DFT results

* platinum(001) in contact with bismuth oxide (010): r2SCAN+rVV10 spacing 1.62 Å
* Y0.5La0.5AlO3/LaSc0.25Al0.75O3 heterojunction, strained to LaSc0.25Al0.75O3 (001): a dielectric-dependent hybrid+SOC hole barrier from the first layer into the second -0.139 eV, theoretical first layer's gap 6.538 eV, theoretical second layer's gap 5.934 eV
* Pm-3m PrHg(100)/P4<sub>2</sub>/mnm germanium dioxide (100) Schottky contact: r2SCAN+rVV10 with HSE06 band edges (remark: this method failed a lab check: a barrier's change between two metals on one substrate; 4f levels left out) electron barrier -0.10 eV, hole barrier 3.85 eV
* Pm-3m barium zirconate (100)/Fm-3m niobium nitride (100) junction: r2SCAN+rVV10 (remark: it rests on a soft mode; an idealized interface; this method failed its lab check) inverse interface capacitance with relaxed ions 0.2 m²/F, added equivalent oxide thickness with relaxed ions 0.1 Å
* gallium arsenide (001) covered by TaMoN: r²SCAN interface energy 0.52 J/m²
* H-terminated diamond(110) covered by LaPd<sub>5</sub>: r2SCAN with HSE06 band edges (remark: this method failed its lab check) electron barrier 4.49 eV, hole barrier 0.81 eV
* crystalline V<sub>3</sub>MoC<sub>4</sub>/a-Al<sub>2</sub>O<sub>3</sub> gate stack, with 4.5 O/nm² at the interface: r²SCAN (remark: a learned potential made the glass; this method failed its lab check) effective work function 4.428 eV
* scandium(0001)–1L-ZrS<sub>2</sub> interface: r2SCAN+rVV10 with HSE06 band edges (remark: the sheet didn't stay whole; this method failed a lab check: a barrier's change between two contacts, against spectra) electron barrier 0.523 eV, hole barrier 1.463 eV
* germanium replacing silicon at the interface between NiSi(001) and Si(001), sheet concentration of 1.12×10¹⁴ atoms/cm²: r²SCAN (remark: the contact is strongly strained; an idealized interface; this method failed its lab check) segregation energy (from the interior of Si) -0.06 eV, segregation energy (from the interior of NiSi) -0.49 eV, partition energy (inside NiSi less inside Si) 0.43 eV
* Ga<sub>0.5625</sub>Al<sub>0.4375</sub>As/In<sub>0.0625</sub>Ga<sub>0.9375</sub>As<sub>0.8125</sub>P<sub>0.1875</sub> heterojunction, strained to Al<sub>0.9375</sub>Ga<sub>0.0625</sub>As (001): HSE06+SOC electron barrier from the first layer into the second -0.339 eV, hole barrier from the first layer into the second -0.193 eV, theoretical first layer's gap 1.892 eV, theoretical second layer's gap 1.360 eV
* Cu(111) on ZnF2(110) (rutile structure): r2SCAN+rVV10 (remark: this method failed a lab check: a work of adhesion's change between two substrates) work of separation 0.70 J/m², work of adhesion (at most twice the metal's surface energy) 0.70 J/m², contact angle 128 degrees
* HfSn on AlGaN2(10-10): r²SCAN interface energy 0.37 J/m²
* Fd-3m lanthanum zirconate (110)/F-43m cadmium selenide (110) heterojunction: r2SCAN+rVV10 with HSE06 band edges valence offset (film less substrate) -1.45 eV, conduction offset (film less substrate) 2.71 eV
* silicon(111) covered by Ti<sub>2</sub>Pd: r2SCAN with HSE06 band edges (remark: this method failed its lab check) electron barrier 0.36 eV, hole barrier 0.76 eV
* a-La<sub>0.6</sub>Si<sub>0.4</sub>O<sub>1.7</sub> on gallium nitride: r2SCAN with hybrid band edges (remark: a learned potential made the glass) hole barrier 0.787 eV
* P4mm PbTiO3(210) on Fm-3m SrS(100): r2SCAN+rVV10 with HSE06 band edges valence offset (film less substrate) -0.34 eV, conduction offset (film less substrate) -0.90 eV
* a-AlYO<sub>3</sub> on 1L-MoS<sub>2</sub>: dielectric-dependent PBE0 (remark: a learned potential made the glass; this method failed its lab check) theoretical insulator gap 6.418 eV
* P6<sub>3</sub>mc zinc oxide (0001)A/P6<sub>3</sub>/mmc tungsten diselenide (0001) junction: r2SCAN+rVV10 work of separation 0.54 J/m², shortest distance across 2.76 Å, interface dipole 0.55 eV
* I4/mmm diplatinum silicide (100)/C2/c niobium pentoxide (001) junction: r2SCAN+rVV10 (remark: this method failed a lab check: work of separation) work of separation 0.64 J/m²
* amorphous La0.8Sc0.2O1.5 on 4H-SiC: r2SCAN with hybrid band edges (remark: a learned potential made the glass; this method failed a lab check: barrier for electrons) electron barrier 0.278 eV
* P-62m sodium peroxide (10-10)/Pnma yttrium fluoride (010) heterojunction: r2SCAN+rVV10 with HSE06 band edges valence offset (film less substrate) 4.65 eV, conduction offset (film less substrate) -1.68 eV
* TiC contact, (111) face, on the (0001) face of 4H-SiC, with tungsten on titanium sites at the interface, sheet concentration of 3.05×10¹⁴ atoms/cm²: HSE06 (remark: an idealized interface; the same calculation in r2SCAN failed its lab check on Si and Ge) segregation energy (from the interior of TiC) -0.26 eV, shift of the electron barrier (doped less clean) -0.07 eV
* CoAl(110) on HfO2(111) (baddeleyite structure): r2SCAN+rVV10 (remark: this method failed a lab check: a work of adhesion's change between two substrates) work of separation 1.40 J/m², work of adhesion (at most twice the metal's surface energy) 1.40 J/m², contact angle 118 degrees
* Sr0.5Pb0.5SnO3/SrZrO3 on SrZrO3(001): a dielectric-dependent hybrid+SOC hole barrier from the first layer into the second 0.883 eV, theoretical first layer's gap 3.164 eV, theoretical second layer's gap 5.925 eV
* Pd3Sn on InGaAs2(110): r2SCAN with HSE06 band edges (remark: this method failed its lab check) electron barrier -0.04 eV, hole barrier 0.56 eV
* P6<sub>3</sub>/mcm Hf<sub>5</sub>Si<sub>3</sub>(10-10)/Fm-3m tin telluride (110) junction: r2SCAN+rVV10 shortest distance across 2.66 Å, interface dipole -0.57 eV
* Cmcm tin selenide (010)/P6<sub>3</sub>mc beryllium oxide (10-10) junction: r2SCAN+rVV10 work of separation 0.48 J/m², shortest distance across 2.78 Å, interface dipole 0.24 eV
* TaPt2 on Si(001): r²SCAN interface energy 0.26 J/m²
* 4H-SiC(000-1) covered by Au<sub>2</sub>Bi: r²SCAN interface energy 1.20 J/m²
* Ga<sub>2</sub>AsSb(001) covered by titanium trialuminide: r2SCAN with HSE06 band edges (remark: this method failed its lab check) electron barrier 0.12 eV, hole barrier 0.29 eV
* cadmium sulfide/Cd<sub>0.5</sub>Zn<sub>0.5</sub>S heterojunction, strained to GaAs (001): HSE06+SOC electron barrier from the first layer into the second 0.461 eV, hole barrier from the first layer into the second 0.062 eV, theoretical first layer's gap 2.043 eV, theoretical second layer's gap 2.565 eV
* Fm-3m potassium fluoride (100)/Fd-3m zinc gallate (100) junction: r2SCAN+rVV10 shortest distance across 1.89 Å